DFT results

C1 I1 Y1 [#12], Y-site Sc (ScY), 12.5% Sc-doped / r2SCAN+D3(BJ) / N(E) within ~0.4 eV of E_F: 0.257 states/eV per atom
AuSb2 [Pa-3], neutral Sb vacancy, 24-atom cell / PBE / N(E) within ~0.4 eV of E_F: 0.484 states/eV per atom